First-principles data

According to RPBE on rescaled r²SCAN geometries, bromine trapped by the nickel vacancy in trinickel silicide (Pm3̄m) (Br coordinated by 11 Ni and 1 Si, one Si displaced from its lattice site onto the Ni sublattice) (remark: not checked against measurements; the small cell strains the interstitial, raising its energy) has a binding energy Eb between the vacancy and the Br interstitial (zero-point vibrations omitted, positive if binding is favourable) of 3.94 eV and an Eb(Br–vacancy) for interstitial Br (positive = bound, incl. r²SCAN ZPE) of 3.95 eV.